GGA-PBE gives a N atom occupying an O lattice site (site 1 of 2) in ordered Ge0.5Si0.5O2 (C2221) (site fraction 1/16) a total magnetic moment per cell of 1 μ_B and a largest atomic spin magnetic moment of 0.564 μ_B.
WC predicts that the (100) surface of NbW (Cmmm) (film thickness 6.4 Å) has a surface formation energy of 3.87 J/m^2.
GGA-PBE predicts that a (0001) film of Fe3Co2 (about 8 Å thick ({111} on the underlying cubic axes), with Ni for the outermost Co) has a net spin moment of 2.11 μB per atom.
GGA-PBEsol gives LiAgF2 (R-3m) a calculated band gap Eg of 1.81 eV.
PBE+D3(BJ) predicts that a 2D slab of ordered SnS1.5Se0.5 (Pm) (thickness of 2 layers) has a mean nearest-neighbour (NN) spacing of 2.604 Å, a thickness between the outermost atoms of 8.996 Å and an average layer-to-layer distance of 5.890 Å.
PET-MAD-S 1.6 (machine-learned potential) predicts that the (10-10) surface of Ti2AlC MAX phase (P63/mmc) (film thickness 10.6 Å) has a surface formation energy of 2.81 J/m^2.
BLYP predicts that the (111) surface of Mo (Im-3m) (6.3 Å film) has a surface formation energy of 2.53 J/m^2. In experiments on Mo (Im-3m), the mean surface energy is 2.6 J/m².
GGA-PBEsol predicts that the (11-20) surface of Ge3C (R3m) (film thickness 3.7 Å) (remark: doubtful: it includes the strain energy of another functional's geometry) has a surface formation energy of 0.56 J/m^2.